Computed values

crystal, space group, system, theory, remark, result
V2Pd3Au3, Fmmm, -, LDA+SOC, -, density of states within about 0.2 eV of the Fermi energy 1.251 states/eV per atom; largest single-site spin moment (m_max) 2.067 μB; largest single-atom μ_orb (magnitude) 0.064 μB
V-Re-Fe compound VReFe4, "F-43m, cubic", (001)-plane biaxial strain: +1%, DFT-LDA, -, density of states within about 0.2 eV of the Fermi energy 1.314 states/eV per atom; spin polarization near the Fermi level 27.53 %; largest single-site spin moment (m_max) 0.849 μB; E_MAE (easy axis > 0) 0.004 meV/atom; E_MCA/V (easy axis positive) 0.051 MJ/m³; orbital contribution to the magnetic moment of the most magnetic element 0.023 μB
CrPt2Sn, Fm-3m, -, HLE17, not the ground state, density of states within about 0.2 eV of the Fermi energy 0.419 states/eV per atom; mean magnitude of the group velocity on the Fermi surface 8.507 10⁵ m/s; spin polarization near the Fermi level 11.13 %; largest single-site spin moment (m_max) 4.063 μB
Ti2Ga3, Cmcm, -, DFT (PBEsol), -, density of states within about 0.2 eV of the Fermi energy 0.554 states/eV per atom
molybdenum vanadium carbide (Mo2V2C3), "R3m, rhombohedral", -, r2SCAN meta-GGA, -, density of states within about 0.2 eV of the Fermi energy 0.576 states/eV per atom
AuGeSb, "F-43m, cubic", "ε_[110] = +1%, uniaxial", WC, -, density of states within about 0.2 eV of the Fermi energy 0.282 states/eV per atom; mean magnitude of the group velocity on the Fermi surface 7.972 10⁵ m/s
Cu-Ni-Sn compound Cu2Ni3Sn2, "C2/m, monoclinic", at p = 9 GPa, r2SCAN meta-GGA, -, density of states within about 0.2 eV of the Fermi energy 0.519 states/eV per atom
D019 Ti3In, P63/mmc, "+1% biaxial strain in the (0001) plane, other dimensions held", DFT (PBEsol), -, density of states within about 0.2 eV of the Fermi energy 1.002 states/eV per atom; elastic strain energy 1.549 meV/atom; average in-plane stress (tensile positive) 2.661 GPa
Ru-Cu-Al compound RuCuAl4, "C2/m, monoclinic", -, rVV10, -, density of states within about 0.2 eV of the Fermi energy 0.226 states/eV per atom
Co-Pt compound CoPt7, "Fm-3m, cubic", (001)-plane biaxial strain: -2%, HSE06 hybrid DFT, -, density of states within about 0.2 eV of the Fermi energy 0.508 states/eV per atom; spin polarization near the Fermi level -12.38 %; largest single-site spin moment (m_max) 2.512 μB
W-Ni-Al compound WNi4Al3, "I4/mmm, tetragonal", "+2% uniaxial deformation along [001], cell otherwise fixed", DFT (PBEsol), -, density of states within about 0.2 eV of the Fermi energy 0.554 states/eV per atom; elastic strain energy 3.869 meV/atom; uniaxial stress (tension positive) 4.816 GPa
Y-Zn-Ga compound Y3Zn2Ga, "P-3m1, trigonal", (0001)-plane biaxial strain: +0.8%, AM05, -, density of states within about 0.2 eV of the Fermi energy 0.899 states/eV per atom
titanium cobalt palladium silicide (Ti3Co2PdSi3), "Cm, monoclinic", -, GAM, -, density of states within about 0.2 eV of the Fermi energy 0.721 states/eV per atom
hafnium titanium tungsten carbide (Hf2TiWC4), "C2/m, monoclinic", -, LAK, -, density of states within about 0.2 eV of the Fermi energy 0.287 states/eV per atom
TiSTe, P3m1, +1.2% biaxial strain in the (0001) plane, DFT-LDA, -, density of states within about 0.2 eV of the Fermi energy 0.460 states/eV per atom
zirconium vanadium carbide (ZrV2C2), "Immm, orthorhombic", -, rVV10, -, density of states within about 0.2 eV of the Fermi energy 0.397 states/eV per atom
RuCo5Cu2, Immm, +1.5% shear strain between [001] and [100], LDA (VWN), -, density of states within about 0.2 eV of the Fermi energy 1.399 states/eV per atom; spin polarization near the Fermi level -44.03 %; largest single-site spin moment (m_max) 1.490 μB
indium bismuth selenide (In2BiSe), "R-3m, rhombohedral", fixed In2BiTe cell, DFT-LDA, -, density of states within about 0.2 eV of the Fermi energy 0.433 states/eV per atom; mean magnitude of the group velocity on the Fermi surface 8.500 10⁵ m/s; Hill shear modulus 14.94 GPa; Hill Young's modulus EH 39.69 GPa; elastic tensor component C11 56.18 GPa; elastic tensor component C12 29.02 GPa
AsC2SnTa4, "P-6m2, hexagonal", -, r2SCAN+SOC, -, density of states within about 0.2 eV of the Fermi energy 0.361 states/eV per atom
Re2S2SeTe, -, "sheet, fixed W2S2SeTe cell", r2SCAN meta-GGA, -, density of states within about 0.2 eV of the Fermi energy 0.359 states/eV per atom
Sr-Mg-Au-Sn compound SrMg2Au2Sn2, "R-3m, rhombohedral", -, rSCAN, -, density of states within about 0.2 eV of the Fermi energy 0.223 states/eV per atom
AsAu2Ba2BiPt2Sn2, "Pm, monoclinic", -, DFT (PBEsol), doubtful, density of states within about 0.2 eV of the Fermi energy 0.325 states/eV per atom
Rh-Al compound Rh7Al, "Fm-3m, cubic", -2.25% biaxial (001) strain at constant perpendicular cell length, DFT-LDA, -, density of states within about 0.2 eV of the Fermi energy 0.925 states/eV per atom
niobium vanadium silicide (NbV2Si), "Ama2, orthorhombic", (100)-plane biaxial strain: +1%, TASK, -, density of states within about 0.2 eV of the Fermi energy 1.287 states/eV per atom